{"formula": "Ga7Te10", "sg": "R32", "case": "Cr substituting for Te (site 5 of 5), 1 in 20", "xc": "PBEsol", "M_tot per cell [Bohr magnetons]": 4, "largest single-site spin moment (m_max) [Bohr magnetons]": 3.606}
{"formula": "Al₃Ga₅N₄P₄", "sg": "P1", "xc": "PBEsol", "remark": "doubtful: it relaxed to a cell whose proportions differ from the given one's by over 8%", "direction-averaged hole mass mh (harmonic mean) [mₑ]": 0.447, "mixing enthalpy with respect to Cm Ga₂NP and Cm Al₂NP [meV/atom]": 20.27}
{"formula": "Te4O9", "sg": "R-3", "xc": "SevenNet-l3i5+D3(BJ) (machine-learned potential)", "E_form [eV per atom]": -1.0}
{"formula": "Ag₂Ga₂Mg₂Zr", "sg": "C2/m", "xc": "r2SCAN", "density of electronic states g(E) within roughly 0.4 eV on either side of the Fermi level [states/eV per atom]": 0.415}
{"formula": "Nb₂Ru₅Ta", "sg": "Pbam", "case": "(100) slab, thickness t = 10.8 Å", "xc": "HSE06", "remark": "doubtful: it includes the strain energy of another functional's geometry", "specific surface energy [J/m^2]": 3.2}
{"formula": "CrW₂", "sg": "I4/mmm", "case": "(101) slab, thickness t = 11.6 Å", "xc": "SevenNet-0 (machine-learned potential)", "specific surface energy [J/m^2]": 3.8}
{"formula": "Fe5Pt3PdNi", "sg": "P4mm", "case": "(110) surface, 5.6 Å film", "xc": "PBEsol", "mean distance to the closest neighbouring atom [angstrom]": 2.542, "film thickness t from the outermost nuclear positions [angstrom]": 3.808, "closest atom–atom distance [angstrom]": 2.366}
{"formula": "BaSr3Zr2S4Te4", "sg": "Amm2", "xc": "r2SCAN", "remark": "doubtful: the gap is so narrow that the bands may be inverted", "direction-averaged hole mass mh (harmonic mean) [mₑ]": 0.333}
{"formula": "Ti3In3Al2", "sg": "P-62m", "xc": "MS0", "remark": "doubtful: it includes the strain energy of another functional's geometry", "E_form [eV per atom]": -0.3}
{"formula": "La₂Pd₆Sn", "sg": "P-3m1", "case": "(10-10) slab, thickness t = 9.9 Å", "xc": "r²SCAN+SOC", "work function [eV]": 3.3}
{"formula": "Sn4SbAs2", "sg": "I-42m", "case": "In substituting for Sb, 1 in 5", "xc": "HSE06", "substitutional energy [eV]": -0.3}
{"formula": "Tc2P3", "sg": "C2/m", "xc": "r²SCAN+SOC", "density of electronic states g(E) within roughly 0.2 eV on either side of the Fermi level [states/eV per atom]": 0.261}
{"formula": "WMoRh2", "sg": "Pmm2", "case": "neutral Rh vacancy (site 2 of 2), 32-atom cell", "xc": "PBEsol", "density of electronic states g(E) within roughly 0.4 eV on either side of the Fermi level [states/eV per atom]": 0.797}
{"formula": "WMoGe4", "sg": "Cmmm", "case": "(010) surface, 16.4 Å film", "xc": "HSE06", "remark": "doubtful: it includes the strain energy of another functional's geometry", "specific surface energy [J/m^2]": 1.8}
{"formula": "Cd₂Mg₂SeTe₃", "sg": "Pm", "xc": "WC", "remark": "doubtful: it includes the strain energy of another functional's geometry", "E_form [eV per atom]": -0.7}
{"formula": "CoCr₂Te₄", "sg": "C2/m", "xc": "HSE12", "density of electronic states g(E) within roughly 0.2 eV on either side of the Fermi level [states/eV per atom]": 0.211, "spin polarisation near the Fermi level [%]": 31.48, "largest single-site spin moment (m_max) [Bohr magnetons]": 3.510}
{"formula": "Hf₂MoPd", "sg": "P4/mmm", "case": "(110) slab, thickness t = 4.7 Å", "xc": "HISS", "density of electronic states g(E) within roughly 0.2 eV on either side of the Fermi level [states/eV per atom]": 0.765}
{"formula": "AgGePd₂Si₂Y₃", "sg": "Amm2", "xc": "PET-OMat-S (machine-learned potential)", "Hill-averaged shear modulus GH [GPa]": 45.06, "Young's modulus E in the Hill approximation [GPa]": 116.7, "highest phonon frequency at q = 0 for the cell used in the calculation [cm^-1]": 290.3, "mixing enthalpy with respect to P-62m Y₃Ag₃Si₂Ge and P-62m Y₃Pd₃Si₂Ge [meV/atom]": 2.888, "Poisson's ratio (Voigt–Reuss–Hill average)": 0.295, "speed of sound (longitudinal, polycrystalline) [km s⁻¹]": 4.789}
{"formula": "N₇Nb₄Zr₃", "sg": "Cm", "case": "neutral Zr vacancy (site 1 of 3), simulation box of 42 atoms", "xc": "r2SCAN", "density of electronic states g(E) within roughly 0.4 eV on either side of the Fermi level [states/eV per atom]": 0.227}
{"formula": "In₈Sr", "sg": "I4/mmm", "case": "(100) slab, thickness t = 19.6 Å", "xc": "BEEF-vdW", "remark": "doubtful: it includes the strain energy of another functional's geometry", "specific surface energy [J/m^2]": 0.4}
{"formula": "MoNbS₆V", "case": "neutral S vacancy (next to 1 Nb and 2 V) in a sheet, simulation box of 27 atoms", "xc": "r²SCAN+rVV10", "work function [eV]": 5.9}
{"formula": "CsLaSTe", "sg": "R3m", "case": "(11-20) slab, thickness t = 11.2 Å", "xc": "HISS", "electron affinity (EA) [eV]": 2.0}
{"formula": "AgCa₅", "sg": "P4/mmm", "case": "(101) slab, thickness t = 11.0 Å", "xc": "HSE06", "remark": "doubtful: it includes the strain energy of another functional's geometry", "specific surface energy [J/m^2]": 0.6}
{"formula": "As₂NbTa", "sg": "Pc", "xc": "LDA", "remark": "doubtful: it includes the strain energy of another functional's geometry", "E_form [eV per atom]": -0.7}